r²SCAN run on Rh-Co-Ni compound Rh2Co3Ni (space group P3m1), (11-20) surface, 5.1 Å film finished: E_vac − EF = 4.49 eV
BEEF-vdW run on cerium silver silicide (CeAgSi2) (space group Cmcm), (001) surface, 4.1 Å film (remark: doubtful) finished: E_vac − EF = 4.01 eV
HSE06 run on Pd-Au-Zn compound PdAu8Zn6 (space group R-3), (0001) surface, 10.6 Å film finished: E_vac − EF = 4.79 eV
vdW-DF-cx run on Sc3RhAl3Si2 (space group P-62m), (10-10) surface, 11.4 Å film finished: E_vac − EF = 3.08 eV
BEEF-vdW run on Mg-Rh-In compound Mg2Rh3In (space group Cmmm), (010) surface, 13.2 Å film finished: E_vac − EF = 4.48 eV
PBEsol run on Gd-Cu compound GdCu, (110)-oriented slab, about 12 Å thick, with Ag for the outermost Cu finished: E_vac − EF = 3.27 eV
r²SCAN run on calcium aluminum silicide (Ca2AlSi), (010)-oriented slab, about 11 Å thick (on the ordered crystal's own axes), with Zr for the outermost Ca finished: E_vac − EF = 4.07 eV
r²SCAN run on Ti-Pd-Ni-Sn compound TiPdNiSn (space group F-43m), (110) surface, 11.0 Å film finished: E_vac − EF = 4.46 eV
HSE06 run on Ni-Ag-In compound Ni2AgIn2 (space group P-3m1), (11-20) surface, 8.6 Å film finished: E_vac − EF = 4.40 eV
mTASK run on Ti-Pt-Cu-Al compound TiPtCuAl (space group F-43m), (110) surface, 8.6 Å film finished: E_vac − EF = 3.94 eV
r²SCAN run on calcium ruthenium copper silicide (CaRuCuSi2) (space group I-4m2), (100) surface, 8.0 Å film finished: E_vac − EF = 3.94 eV
TASK run on Os-Ga compound OsGa2 (space group Fddd), (001) surface, 6.5 Å film finished: E_vac − EF = 4.25 eV
optB88-vdW run on lanthanum hafnium arsenide (La4HfAs5) (space group I4), (100) surface, 14.1 Å film finished: E_vac − EF = 3.18 eV
WC run on barium manganese ruthenium phosphide (BaMnRuP2) (space group I-4m2), (100) surface, 5.8 Å film finished: E_vac − EF = 3.24 eV
HSE12s run on Ni5Si, (010) film, about 11 Å thick, with Pt for the outermost Ni (remark: doubtful) finished: E_vac − EF = 4.82 eV
rVV10 run on Ir-Co compound IrCo (space group I41/amd), (001) surface, 7.4 Å film finished: E_vac − EF = 5.52 eV